{"compound": "Co₃PtTe₈", "space_group": "C2/m, no. 12", "method": "r2SCAN+rVV10", "volume-specific absorption cross-section σ_abs/V of a small sphere in H₂O (400–700 nm) [μm²/μm³]": 16, "volume-specific absorption cross-section σ_abs/V of a small sphere in H₂O (700–1350 nm) [μm²/μm³]": 5.5}